DFT results

Task: estimate the r2SCAN meta-GGA result for Y3Li4SbSe8 (R-3m, no. 166).
Answer: hole effective mass mh* in the (001) plane 0.51 m0 and c-axis hole effective mass 0.93 m0

Task: estimate the r²SCAN+rVV10 result for C6H14CuN2O5 (C2/c, no. 15).
Answer: valence-band hole effective mass at an angle of 2° to a 16 m0 and m*h,b 24 m0

Q: What does r²SCAN+U give for CrSc3Na4O8 (R-3m, no. 166)?
A: The hole effective mass mh* in the (001) plane is 3.4 m0 and the c-axis hole effective mass is 8.5 m0.

Task: estimate the r²SCAN+U result for Ta2FeBa3O9 (C2/m, no. 12).
Answer: valence-band hole effective mass at an angle of 2° to a 3.8 m0 and m*h,b 12 m0